[r²SCAN] CaNiSn (C2/m): interband contribution to ε2 at 0.5 eV = 46, interband contribution to ε2 at 0.75 eV = 34, interband contribution to ε2 at 1 eV = 28, interband contribution to ε2 at 1.25 eV = 23, interband contribution to ε2 at 1.5 eV = 18, interband contribution to ε2 at 2 eV = 12